Crystal  Symmetry  Theory  Result
LaPtAu₄  R3m, no. 160  r2SCAN  average Bader volume of La 19.5 Å3; average Bader volume of Pt 19.7 Å3; average Bader volume of Au 20.0 Å3
Li₂BaTiSe₄  I4̄2m, no. 121  r2SCAN+rVV10  average Bader volume of Li 4.2 Å3; average Bader volume of Ba 27.4 Å3; average Bader volume of Ti 10.8 Å3; average Bader volume of Se 40.0 Å3
BaSr₂Zn₉  R3̄m, no. 166  r2SCAN  average Bader volume of Ba 26.1 Å3; average Bader volume of Sr 19.6 Å3; average Bader volume of Zn 20.7 Å3
CaGeSi  R3̄m, no. 166  r2SCAN  average Bader volume of Ca 14.8 Å3; average Bader volume of Ge 28.1 Å3; average Bader volume of Si 26.4 Å3